RPBE//rev-vdW-DF2 gives Al(CH3) overlayer on Mo(111) (1.2 nm² surface supercell) (remark: not checked against measurements; at best metastable in rev-vdW-DF2) an adsorbate formation energy averaged over the layer, 11.6 nm⁻², with chemical potentials set by Al(s), CH4(g) and H2(g) of 0.19 eV and an adsorbate formation energy averaged over the layer, 12.5 nm⁻², with chemical potentials set by Al(s), CH4(g) and H2(g) of 0.32 eV.
rev-vdW-DF2 gives fluorine adatom layer on the silicon-terminated CoSi2(111) surface (1.12 nm² surface supercell) (remark: not checked against measurements; the surface itself rearranges) a mean energy of formation per adsorbate from F2(g) at 13.5 per nm² of -3.77 eV.